| crystal | case | method | remark | result |
|---|---|---|---|---|
| amorphous Ga-Zn oxide (Ga:Zn = 1:1) | Ga atom (bonded to 4 O; 4.00 Å from the defect) at an O vacancy with one H 3.9 Å away (charge -1; as H on metal; the missing O was bonded to 3 Ga; the metals nearest to the vacant site are Ga at 1.3 Å, Ga at 1.5 Å, Zn at 1.8 Å, Zn at 3.2 Å and Zn at 3.3 Å) | HSE06 on r2SCAN geometries | such values missed their lab check; a learned potential made the glass; metals trap two of the electrons | quadrupole coupling C_Q of ⁷¹Ga 19.1 MHz |
| gallium zinc oxide (amorphous, 2 Ga per 1 Zn) | Ga atom (bonded to 4 O at 1.79 to 1.89 Å) (the lower in coupling of 2 such), defect-free quenched configuration #3 | r2SCAN with semicore states | such values missed their lab check; a learned potential made the glass; the sign means little, as η is near 1 | quadrupole coupling C_Q of ⁷¹Ga -23.6 MHz |
| indium gallium oxide (amorphous, 1 In per 5 Ga) | Ga atom (bonded to 4 O and 1 H; to 4 O without the defect; 2.11 Å from the defect) at an O vacancy holding one H (charge -1; as H on metal; the missing O was bonded to 1 In and 2 Ga; nearest metals Ga at 1.3 Å, Ga at 1.8 Å, In at 2.4 Å, Ga at 3.1 Å and Ga at 3.6 Å) | LAK on r2SCAN geometries | such values missed their lab check; a learned potential made the glass; the structure isn't a minimum in HSE06; it may ionize in a larger cell; metals trap two of the electrons, and in HSE06 such forms are almost never as stable as charge +1 | quadrupole coupling C_Q of ⁷¹Ga -17.4 MHz |
| gallium zinc oxide (amorphous, 5 Ga per 1 Zn) | Ga atom (neighbours O at 1.81, 1.82 and 1.84 Å; H at 1.59 Å; nearest metal Ga at 3.04 Å; 1.59 Å from the defect) at an O vacancy holding two H (charge 0; as two H on metals; the missing O was bonded to 3 Ga; nearest metals Ga at 1.7 Å, Ga at 1.9 Å, Ga at 2.0 Å, Ga at 3.2 Å and Zn at 3.2 Å) | HSE06 on r2SCAN geometries | such values missed their lab check; a learned potential made the glass; includes a lasting rearrangement of the glass | quadrupole coupling C_Q of ⁷¹Ga 13.3 MHz; field-gradient asymmetry η 0.79 |
| indium gallium oxide (amorphous, 1 In per 1 Ga) | Ga atom (bonded to 5 O; 2.45 Å from the defect) at interstitial H (charge +1; as a hydroxyl; nearest metals Ga at 2.3 Å, Ga at 2.5 Å, In at 2.7 Å, In at 2.8 Å and Ga at 3.3 Å) | HSE06 on r2SCAN geometries | such values missed their lab check; a learned potential made the glass; includes a lasting rearrangement of the glass; the sign means little, as η is near 1 | quadrupole coupling C_Q of ⁷¹Ga 18.2 MHz |
| gallium zinc oxide (amorphous, 1 Ga per 5 Zn) | Ga atom (bonded to 4 O; 2.95 Å from the defect) at interstitial H (charge -1; as H on metal; nearest metals Zn at 1.6 Å, Zn at 1.7 Å, Zn at 2.5 Å, Zn at 3.0 Å and Ga at 3.0 Å) | r2SCAN | such values missed their lab check; a learned potential made the glass; usually not the lowest form at this charge; includes a lasting rearrangement of the glass | quadrupole coupling C_Q of ⁷¹Ga 10.0 MHz; field-gradient asymmetry η 0.66 |
| non-crystalline Ga2O3 | Ga atom (bonded to 5 O at 1.86 to 2.04 Å), defect-free quenched configuration #5 | r2SCAN with semicore states | such values missed their lab check; a learned potential made the glass | quadrupole coupling C_Q of ⁷¹Ga -14.2 MHz |
| amorphous In-Ga-Zn oxide (In:Ga:Zn = 3:1:1) | Ga atom (bonded to 4 O at 1.80 to 1.92 Å), defect-free, quenched sample 7 | LAK on r2SCAN geometries | such values missed their lab check; a learned potential made the glass | quadrupole coupling C_Q of ⁷¹Ga 24.4 MHz |
| a-InGaZnO (In:Ga:Zn = 2:3:1) | Ga atom (bonded to 4 O; 3.90 Å from the defect) (the higher in coupling of 2 such) at an O vacancy (charge 0; the missing O was bonded to 1 In and 2 Ga; nearest metals Ga at 1.7 Å, Ga at 1.8 Å, In at 2.6 Å, In at 3.2 Å and Zn at 3.5 Å) | r2SCAN | such values missed their lab check; a learned potential made the glass | quadrupole coupling C_Q of ⁷¹Ga 13.4 MHz; field-gradient asymmetry η 0.58 |
| amorphous In-Ga-Zn oxide (In:Ga:Zn = 5:1:6) | Ga atom (bonded to 4 O at 1.80 to 1.88 Å), defect-free, quenched sample 5 | LAK on r2SCAN geometries | such values missed their lab check; a learned potential made the glass | quadrupole coupling C_Q of ⁷¹Ga 14.0 MHz |
| indium gallium oxide (amorphous, 1 In per 2 Ga) | Ga atom (bonded to 4 O; 3.31 Å from the defect) at interstitial H (charge -1; as H on metal; nearest metals In at 1.8 Å, In at 1.9 Å, Ga at 2.6 Å, Ga at 3.0 Å and Ga at 3.1 Å) | r2SCAN | such values missed their lab check; a learned potential made the glass; usually not the lowest form at this charge; includes a lasting rearrangement of the glass | quadrupole coupling C_Q of ⁷¹Ga 15.6 MHz; field-gradient asymmetry η 0.60 |
| amorphous InGaZnO4 of low density (4.75 g/cm³) | Ga atom (neighbours O at 1.83, 1.83 and 1.85 Å; H at 1.62 Å; nearest metal Ga at 2.97 Å; 1.62 Å from the defect) at an O vacancy holding two H (charge 0; as two H on metals; the missing O was bonded to 1 In and 3 Zn; nearest metals Zn at 1.8 Å, In at 1.9 Å, Zn at 2.0 Å, Zn at 3.2 Å and Zn at 3.2 Å) | HSE06 on r2SCAN geometries | such values missed their lab check; a learned potential made the glass; includes a lasting rearrangement of the glass; the sign means little, as η is near 1 | quadrupole coupling C_Q of ⁷¹Ga -5.4 MHz; field-gradient asymmetry η 0.86 |
| a-InGaZnO (In:Ga:Zn = 1:4:1) | Ga atom (bonded to 4 O; 3.65 Å from the defect) at an O vacancy (charge 0; the missing O was bonded to 1 In, 1 Ga and 2 Zn; nearest metals Zn at 1.7 Å, In at 1.7 Å, Zn at 1.8 Å, Ga at 2.4 Å and Ga at 3.6 Å) | r2SCAN | such values missed their lab check; a learned potential made the glass | quadrupole coupling C_Q of ⁷¹Ga 24.0 MHz; field-gradient asymmetry η 0.58 |
| amorphous In-Ga-Zn oxide (In:Ga:Zn = 1:1:2) | Ga atom (bonded to 4 O; 3.21 Å from the defect) at an O vacancy holding two H (charge +2; as one H on metal and a hydroxyl; the missing O was bonded to 1 Ga and 2 Zn; nearest metals Ga at 1.9 Å, Zn at 2.0 Å, Zn at 2.5 Å, Ga at 3.3 Å and Zn at 3.4 Å) | r2SCAN | such values missed their lab check; a learned potential made the glass | quadrupole coupling C_Q of ⁷¹Ga -5.2 MHz; field-gradient asymmetry η 0.57 |
| a-InGaZnO (In:Ga:Zn = 1:2:1) | Ga atom (bonded to 4 O; 3.61 Å from the defect) at an O vacancy (charge +2; the missing O was bonded to 1 In, 1 Ga and 1 Zn; nearest metals Zn at 2.4 Å, Ga at 2.8 Å, In at 2.9 Å, Ga at 3.1 Å and Ga at 3.2 Å) | HSE06 on r2SCAN geometries | such values missed their lab check; a learned potential made the glass | quadrupole coupling C_Q of ⁷¹Ga 10.0 MHz |
| a-InGaZnO (In:Ga:Zn = 2:1:1) | Ga atom (bonded to 5 O; 3.81 Å from the defect) at an O vacancy with one H 3.7 Å away (charge -1; as H on metal; the missing O was bonded to 1 In, 1 Ga and 1 Zn; the metals nearest to the vacant site are In at 2.2 Å, In at 2.6 Å, Ga at 3.3 Å, Zn at 3.6 Å and Ga at 3.8 Å) | HSE06 on r2SCAN geometries | such values missed their lab check; a learned potential made the glass; it may ionize in a larger cell; metals trap two of the electrons, and in HSE06 such forms are almost never as stable as charge +1; includes a lasting rearrangement of the glass | quadrupole coupling C_Q of ⁷¹Ga 12.6 MHz |